Calculated properties

[hybrid DFT (HSE06)] SiO2 on Si0.75Ge0.25(001) biaxially strained to the Si lattice constant, Si atom (bonded to 3 O at 1.61 to 1.65 Å and 1 Si at 2.52 Å; 1.3 Å from the defect's centre; 5.6 Å into the amorphous SiO2 from the other interface) at an O vacancy (charge 0; 5.6 Å into the amorphous SiO2 from the interface) in a stack (remark: one small model of the interface; the alloy is an ordered stand-in): ground-state IAO charge of Si = 1.40 e
[hybrid DFT (HSE06)] nitrided SiO2 on 4H-SiC(11-20), Si atom (bonded to 1 H at 1.78 Å and 4 C at 1.90 to 1.95 Å; bonded to the added H; 6.8 Å into the 4H-SiC from the interface) at interstitial H (charge -1; 6.8 Å into the 4H-SiC from the interface) in a stack (remark: one small model of the interface): ground-state IAO charge of Si = 1.05 e
[hybrid DFT (HSE06)] SiO2 on Si(110), Si atom (bonded to 1 O at 1.62 Å and 3 Si at 2.33 to 2.34 Å; bonded to the added O; 9.0 Å into the Si from the interface) at interstitial O (charge 0; 7.9 Å into the Si from the interface) in a stack (remark: one small model of the interface): ground-state IAO charge of Si = 0.57 e
[hybrid DFT (HSE06)] monoclinic HfO2(001) slab supported on non-crystalline SiO2, Si atom (bonded to 3 O at 1.63 to 1.66 Å and 1 Si at 2.47 Å; 1.4 Å from the defect's centre; 5.7 Å into the amorphous SiO2 from the interface) at an O vacancy (charge 0; 4.9 Å into the amorphous SiO2 from the interface) in a stack (remark: one small model of the interface): ground-state IAO charge of Si = 1.43 e
[hybrid DFT (HSE06)] Si3N4 on (001) silicon, Si atom (bonded to 3 Si at 2.35 to 2.41 Å; 2.1 Å from the defect's centre; 5.1 Å into the Si from the interface) at a Si vacancy (charge -1; spin moment 1 μB; 3.8 Å into the Si from the interface) in a stack (remark: one small model of the interface; atoms move off their sites): ground-state IAO charge of Si = -0.17 e
[hybrid DFT (HSE06)] SiO2 on Si3N4, Si atom (bonded to 1 O at 1.62 Å and 3 N at 1.73 to 1.79 Å; bonded to the added O; 3.1 Å into the amorphous Si3N4 from the interface) at interstitial O (charge 0; 2.9 Å into the amorphous Si3N4 from the interface) in a stack (remark: one small model of the interface; atoms move off their sites): ground-state IAO charge of Si = 1.56 e
[hybrid DFT (HSE06)] SiO2/GaN stack with interfaces on the polar GaN faces, Si atom (bonded to 3 O at 1.56 Å; 2.1 Å from the defect's centre; 3.9 Å into the amorphous SiO2 from the interface at the Ga face (0001) of GaN) at an O vacancy (charge +2; 2.5 Å into the amorphous SiO2 from the interface at the Ga face (0001) of GaN) in a stack (remark: one small model of the interface; a bond of the stack has broken; this charge may be bound only by the small cell): ground-state IAO charge of Si = 1.91 e